Sr2Rh3Ir in R-3m, (0001) surface, ending in half a plane of Ir over Sr | r2SCAN | surface formation energy 1.31 J/m²
wurtzite ZnTe in P63mc, Te vacancy | DD-RSH-CAM (remark: further charges may be stable) | transition level (0/2+) above E_v 1.04 eV | transition level (0/2+) below E_c 1.80 eV | transition level (2−/0) above E_v 1.79 eV | transition level (2−/0) below E_c 1.05 eV
β-dimagnesium silicate(001) surface, terminated by half a plane of Mg₂O₈ over Mg | r2SCAN | calculated surface band gap 2.54 eV
half-Heusler yttrium palladium bismuthide(111) surface, terminated by Bi over Pd, from the bulk band edges | HSE06 | valence band maximum below the vacuum level 4.70 eV
Ba3(BO3)P in P63/mmc | r2SCAN | calculated min. direct gap 2.02 eV
SiAs4Se8 in F-43m, (100) surface, ending in As2Se4 over Si | r2SCAN+rVV10 | occupied surface-state energy relative to the VBM 0.12 eV | mean in-plane tensile surface stress 0.7 N/m
neodymium(III) phosphate(11-20) surface in P6₂22, no. 180, terminated by half a plane of O over half a plane of O, half a plane of Nd₂P₂, half a plane of O, 2 O, half a plane of O and NdP | r2SCAN | surface formation energy 0.71 J/m²
α-quartz silicon(IV) oxide in P3₂21, no. 154, Hf_Si-C_Si | r2SCAN (remark: C_Si–Hf_Si(-2) can rearrange into a lower defect; C_Si–Hf_Si(-2) has rearranged away from the named sites; the host may rearrange around C_Si–Hf_Si(-2); C_Si–Hf_Si can rearrange into a lower defect) | transition level (2−/0) above E_v 5.82 eV
LiNbO3-type zinc tin trioxide in R3c, no. 161, point defect Li_Zn | HSE06 | transition level (−/+) above E_v 0.74 eV | transition level (−/+) below E_c 2.40 eV
TlFe₂S₂(041) surface in Cmcm, no. 63, terminated by half a plane of Tl over S, from the bulk band edges | r2SCAN | valence band maximum below the vacuum level 3.87 eV
monoclinic double perovskite Sr₂CaMoO₆(010) surface, terminated by O over O and Sr | r2SCAN | calculated surface band gap 1.62 eV
Ag₄CdSi₂S₇ in Cc, no. 9, point defect In_Cd, in the growth regime where the defect forms most readily | r2SCAN with HSE06 band edges | formation energy at the VBM for charge state +1 -0.61 eV | formation energy at the VBM for charge state -1 2.82 eV
Sr₂CoZnN(110) surface in P4/mmm, no. 123, terminated by half a plane of Sr over CoZnN | r2SCAN | outward displacement of the outermost Sr atoms relative to the slab centre -0.11 angstrom
Cu₂MoO₄ in Fddd, no. 70, point defect Oᵢ | HSE06 (remark: further charges may be stable) | acceptor ionization energy (−/0) 0.10 eV | acceptor level (−/0) below E_c 2.44 eV | double acceptor level (2−/−) above E_v 1.70 eV | double acceptor level (2−/−) below E_c 0.84 eV
silicon ditelluride(010) surface in Ibam, no. 72, terminated by Te over Si, from the bulk band edges | r2SCAN+rVV10 | valence band maximum below the vacuum level 5.22 eV
Sr₂Al₆O₁₁ in Pnnm, no. 58, point defect Cl_O, 4g (0.06, 0.3, 0) | DD-RSH-CAM (remark: further charges may be stable) | transition level (−/+) above E_v 6.43 eV | transition level (−/+) below E_c 1.70 eV